## cubic SrTiO3 (Pm-3m) with Si on 6.25% of the Ti sites (1.0×10²¹ cm⁻³), periodic array of neutral dopants, at the undoped r2SCAN lattice, no spin-orbit coupling
TASK on r²SCAN geometries results
remark: not checked against measurements
conduction electron group velocity as a fraction of the undoped band's at the filling level for one electron per dopant atom, corrected for folding by the dopant superlattice: 0.98
spectral weight retained by the unfolded CB at the energy that one electron per dopant would fill it to: 80 %
relative Si weight in conduction-band states at the one-electron-per-dopant filling level: 0.1 %
site-projected conduction-band weight (replaced atom, before doping, at the level reached with one electron per dopant): 6.1 %

## a single In adatom at a B step (with a triangular microfacet) of Cu(111)
transition-state theory on PBEsol with r²SCAN+rVV10's prefactor results
remark: the same calculation in r2SCAN+rVV10 missed its lab check on barriers
Γ_edge per path for hops along the step foot at 25 °C: 1.2e+08 s⁻¹
Γ_edge per path for hops along the step foot at 100 °C: 8.2e+08 s⁻¹
Γ_edge per path for hops along the step foot at 250 °C: 7.3e+09 s⁻¹
Γ_edge per path for hops along the step foot at 400 °C: 2.4e+10 s⁻¹

## (101)-oriented α-cristobalite SiO2 with 4.9 single surface silanol groups per square nanometer, etch step (*NH)SiF3 + HF(g) + H2O(g) → *NH2 + H2O(g) + SiF4(g) (HF breaking the last Si-N back bond, with H2O as the proton's relay), 1.63 nm² cell
HSE06-D3(BJ)//r²SCAN+rVV10 results
remark: r2SCAN+rVV10 missed its lab check on barriers; a lower path may exist; the reference surface relaxed to a lower form
ΔE‡ measured from the separated reactants: -0.22 eV

## free monolayer of h-BN, one impact of a neutral 25 eV Kr atom, incident along the normal, aimed at a point 0.1 Å from the highest B atom, on a line that passes 0.10 Å from B at the top and 1.38 Å from N at the top, slab at 0 K, at the moment of the greatest force on the projectile
r²SCAN molecular dynamics results
remark: one trajectory, not a mean
force on the incident particle: 23.2 eV/Å
distance between the projectile and the nearest B atom: 1.63 Å
height of the topmost host atom minus that of the projectile: -1.37 Å
E_kin,proj: 11.48 eV

## O interstitial near the amorphous Al2O3/amorphous InGaZn4O7 interface, 0.1 Å into the amorphous Al2O3 from interface 1, bonded to 2 O at charge +2, bonded to 2 Al + 3 Zn at charge -2
HSE06 results
remark: one site in one model; not converged with the cell's size; its depth differs with its charge; this method missed its lab check
spacing of the (q/q−1) and (q+1/q) charge transition levels, U_eff = ε(q/q−1) − ε(q+1/q), at q = +1: -0.09 eV

## a-InGaO (In:Ga = 1:5), O atom (bonded to 1 In and 2 Ga; 1.66 Å from the defect) at an O vacancy (charge +2; the missing O was bonded to 3 Ga; nearest metals Ga at 1.4 Å, Ga at 2.2 Å, Ga at 2.4 Å, Ga at 3.4 Å and Ga at 3.5 Å)
LAK on r²SCAN geometries results
remark: such values missed their lab check; a learned potential made the glass; the structure isn't a minimum in HSE06; includes a lasting rearrangement of the glass
C_Q (e²qQ/h) of ¹⁷O: 6.09 MHz

## alpha-Al2O3 in R-3c, vacancy of O next to a vacancy of O, net spin 0 μB at charge 0 and 1 μB at charge -1
DD-r²SCAN results
remark: such values missed their lab check
structural relaxation energy of the q = 0 state from the atomic positions of the q = -1 state: 1.35 eV
dimensionless Huang–Rhys coupling constant S for the defect relaxing in charge state 0 from its charge -1 geometry: 28
effective phonon energy ħΩ in charge state 0, along the 0/-1 configuration coordinate: 39 meV
structural relaxation energy of the q = -1 state from the atomic positions of the q = 0 state: 1.15 eV
dimensionless Huang–Rhys coupling constant S for the defect relaxing in charge state -1 from its charge 0 geometry: 26
effective phonon energy ħΩ in charge state -1, along the 0/-1 configuration coordinate: 33 meV

## 2H-aluminum nitride, (Sc_Al–V_Al) defect complex, charge -1, spin 1, about Cs symmetry, nucleus: Sc with 5 N at 1.96 to 2.73 Å, part of the defect, 4.32 Å from the atom with the most spin
HSE06 results
remark: not checked against measurements
nuclear quadrupole coupling constant of ⁴⁵Sc: -28.9 MHz
asymmetry parameter η: 0.84

## a-GaZnO (Ga:Zn = 1:1), O atom (bonded to 1 Ga and 2 Zn; 2.94 Å from the defect) at an O vacancy holding one H (charge +1; as H on metal; the missing O was bonded to 1 Ga and 2 Zn; nearest metals Ga at 1.7 Å, Zn at 2.0 Å, Zn at 2.2 Å, Zn at 2.9 Å and Zn at 3.8 Å)
r2SCAN results
remark: such values missed their lab check; a learned potential made the glass
C_Q (e²qQ/h) of ¹⁷O: 4.94 MHz
electric field gradient asymmetry parameter: 0.31

## reconstruction of clean monoclinic HfO2(001) in which S was then put in place of O at 8.5 per nm², recoil ejection of HfS from the surface, kick along the outward normal to the group HfS as a whole with ligands that it shared with its neighbours, which has 2 Hf-O, 3 Hf-S and 1 S-Hf bonds to the surface and whose Hf lies 1.38 Å below the highest atom, 1.06 nm² cell at 0 K, one trajectory after a recoil of 15.58 eV
r²SCAN molecular dynamics results
angle between the HfS2 velocity and the surface normal at the moment of escape: 39 °
lateral kinetic energy of HfS2 as it clears the surface: 0.65 eV
kinetic energy of the HfS2 group about its centre of mass as it comes free: 0.56 eV
lattice kinetic energy as the departing HfS2 clears the slab: 2.67 eV
maximum slab-atom displacement d_max as the HfS2 clears the surface: 0.95 Å

## Cl/Au(111) with 4.6 Cl atoms nm⁻² adsorbed on the originally clean surface, reaction Cl(g) → Cl(surface), 0.87 nm² cell
RPBE//r²SCAN+rVV10 results
remark: r2SCAN+rVV10 missed its lab check
average ΔE of reaction over the coverage range from zero to the present coverage: -1.81 eV

## ZrN in Fm-3m, Sb migration by the vacancy mechanism, on Zr's site, paired with a vacancy of Zr
RPBE on r²SCAN geometries results
remark: not checked against measurements; activation energies built on it missed their lab check
activation energy for migration in three dimensions: 3.68 eV
highest saddle-point energy for solute jumps, relative to the most stable solute–vacancy pair: 1.44 eV

## Al2O3 on InGaZnO4 (both amorphous), O atom (bonded to 2 Zn at 1.97 to 2.05 Å and 2 In at 2.15 to 2.30 Å; 2.7 Å from the defect's centre; 6.9 Å into the amorphous InGaZnO4 from the interface) at an O vacancy with added F (charge +1; 6.0 Å into the amorphous InGaZnO4 from the interface) in a stack
r²SCAN ΔSCF on HSE06 geometries results
remark: atoms' shifts narrowly missed their lab check; one small model of the interface; includes a wider rearrangement of the stack
O 1s binding energy shift relative to the average inside the defect-free amorphous InGaZnO4: 0.17 eV

## hydroxylated monoclinic-phase ZrO2 (-111), bridging OH site density 4.5 per nm², reaction O-Zr(C5H5)(NMe2)2* + OH → O-Zr(C5H5)(NMe2)(OH)* + NMe2 (ligand's substitution by a radical; following O-H* + ZrCp(NMe2)3 → O-Zr(C5H5)(NMe2)2* + HNMe2; the grafted Zr is bonded to two O of the surface), 1.33 nm² cell
ωB97M-V//r²SCAN+rVV10 results
remark: not checked against measurements
reaction energy ΔE, separated reactants → separated products: -2.07 eV

## a-InZnO (In:Zn = 1:1), O atom (bonded to 3 In and 1 Zn at 2.02 to 2.24 Å), defect-free, quenched sample 6
HSE06 on r²SCAN geometries results
remark: such values missed their lab check; a learned potential made the glass
C_Q (e²qQ/h) of ¹⁷O: 2.39 MHz

## gaseous InBrI, name: bromoiodoindium
binary-encounter-Bethe (BEB) theory on Hartree-Fock orbitals with an ωB97M-V threshold results
remark: this method missed its lab check
maximum total electron-impact ionization cross section: 13.1 Å²

## pristine (11-20) facet of AlN, neutral Sn atom on Al's site, 1.07 nm² cell
r²SCAN+rVV10 results
remark: its k-points omit Γ, so the gap may be too wide; the reference has a trapped carrier, so it depends on that one's depth
highest occupied level of the slab (with Sn in the fifth atomic layer, relative to vacuum): -3.24 eV
lowest unoccupied level of the slab (with Sn in the fifth atomic layer, relative to vacuum): -2.74 eV

## unsupported monolayer graphene, one impact of a neutral 5 eV Cl atom, incident along the normal, on a line that passes 1.10 Å from C at the top and 1.11 Å from C at the top, slab at 0 K, depths below the host's highest atom, negative above it
r²SCAN molecular dynamics results
remark: one trajectory, not a mean
net potential-energy increase ΔE_p after 122.1 fs: 2.31 eV

## V2N in P-31m, interstitial Au
optB86b-vdW on r²SCAN geometries results
remark: not checked against measurements
solution energy of Au relative to bulk Au: 5.97 eV

## zinc-blende SiGe in F-43m, interstitial Zn, an ordered alloy, charge +1, spin 1/2, about Td symmetry
HSE06 results
total spin-up minus spin-down population of the Ge atoms: 0.34 electrons
total spin-up minus spin-down population of the Si atoms: 0.44 electrons
total spin-up minus spin-down population of the Zn atoms: 0.22 electrons

## adatom on Ni(111), reaction Ni(CO)3* → Ni(CO)3(g) at the added Ni atom (originally bonded to 3 Ni), 1.30 nm² cell
rev-vdW-DF2//r²SCAN+rVV10 results
remark: not checked against measurements; a ligand lies nearer to the terrace than to the adatom; a state may be metastable
energy to desorb the etch product: 2.85 eV

## bixbyite indium oxide in No. 206, (C_O–H_i) defect complex, charge 0, spin 1/2, about C1 symmetry, nucleus: In with 5 O at 2.15 to 2.26 Å, 1 C at 2.16 Å and 1 H at 2.41 Å, 2.16 Å from the atom with the most spin
DD-PBE0 on HSE06 geometries results
remark: this charge is never the stable one; the isotropic part lacks core polarization
¹¹⁵In isotropic hyperfine constant: -86.2 MHz
b(¹¹⁵In) (A∥ = a + 2b): 12.5 MHz

## Si3H8* → SiH3SiH2SiH2* + H* on NiSi(111) (Ni/Si-terminated) with 1.9 nm⁻² of preadsorbed N,N'-dimethylacetamidinate, 1.54 nm² cell, Me-amd: N,N'-dimethylacetamidinate
optB88-vdW//rev-vdW-DF2 results
remark: the same calculation in rev-vdW-DF2 missed its lab check on clean surfaces' barriers; the layer rearranges into a higher form than its reference, and a lower one may exist; the search may have missed a lower arrangement of the layer; the saddle is mainly another motion than the bond's breaking; a reactant or product has no intact minimum; the clean surface's cell may differ in width; it binds differently on the clean surface
coverage-induced shift of the transition-state energy from its clean-surface value, both relative to the gas phase: 0.21 eV

## RuO2 (ruthenium dioxide) in No. 136, interstitial helium (He_i) diffusion
RPBE on rescaled r²SCAN geometries results
remark: not checked against measurements; run without spin, though r2SCAN would give the crystal moments
[001] migration barrier ΔE_mig without zero-point vibrational energy (ZPVE): 0.05 eV
E_m along [001] (incl. r2SCAN ZPE): 0.04 eV

## gaseous RuH(C6H6)(CH3)
ωB97X-D3(BJ) results
magnitude of the dipole moment: 3.14 D

## H-covered Si(100)-p(2×1) with all dimers doubly occupied (one H per dimer Si), Ni atom (in C5H7NiO2; bonded to 2 O, and to 2 Si of the surface) of the adsorbed product of the step Si-H* + Ni(acac)2 → Si-Ni(acac)* + Hacac, coverage 0.85 per nm²
HSE06 ΔSCF on r²SCAN+rVV10 geometries results
remark: its lab check passed, but had no case like this; its calibration, in a metal, may not carry over; the product may have lower forms; less sure for a transition metal in a compound
Ni 2p3/2 BE (vs. E_vac of the adsorbate-free surface, one-point calibration to experiment): 857.60 eV

## layered hexagonal (held flat) AlN with Mg on 12.5% of the cation sites and Hf on 12.5% of the cation sites, with the dopants filling adjacent basal planes in turn, stress-free, Al36Mg6Hf6N48 cell
HSE06 on r²SCAN+rVV10 geometries results
remark: not checked against measurements
valence-band maximum relative to that of the wurtzite phase, aligned at the anions: 0.22 eV
CBM relative to wurtzite CBM (aligned at the anions): 0.73 eV

## cubic indium phosphide in No. 216, point defect Sb_i, in the lowest form on its migration path
HSE06 results
remark: a rival form or path lies close; the same calculation in r2SCAN missed its lab check
charge-state +1 relaxation volume, Fermi level pinned to the valence band edge: 37.2 Å^3
relaxation volume (charge state +1, electron reservoir at the CBM): 51.4 Å^3

## gas-phase abstraction SiH(N(CH3)2)3 + OH → Si(N(CH3)2)3 + H2O
ωB97X-D3(BJ) results
Δ_rS(298 K, 1 bar): 25.5 J/(mol K)

## isolated slab with 6 metal-atom layers built from bulk P21/c ZrO2 in the (-111) orientation, bare, doped with 2 Dy for Zr and 1 O vacancy per 44 Å² cell, dopants in the second cation layer
r²SCAN on r²SCAN+rVV10 geometries results
remark: not checked against measurements; includes a move of the O vacancy to the surface
Dy solution energy with bixbyite Dy2O3 as the Dy source and monoclinic ZrO2 as the sink: 0.189 eV per Dy
change in E_vac(dopant side) − E_vac(far side) due to doping: -0.40 eV

## hexagonal gallium nitride, (Fe_Ga–N_i) defect complex, charge +1, spin 5/2, about C1 symmetry, nucleus: Ga with 4 N at 1.93 to 1.96 Å, 3.17 Å from the atom with the most spin
r²SCAN on HSE06 geometries results
remark: a state with opposed spins is lower; not HSE06's ground state
C_Q(⁶⁹Ga): 4.50 MHz
net unpaired spin inside the atomic Voronoi polyhedron: 0.008 electrons

## MgF2 (magnesium fluoride) in No. 136, rutile-type structure, in tension along [001], other stresses relaxed
HSE06 on r²SCAN geometries results
remark: the same calculation in r2SCAN missed its lab check; in r2SCAN an instability sets in before the peak
ideal strength in tension, estimated at the strain where the r2SCAN stress peaks: 22.9 GPa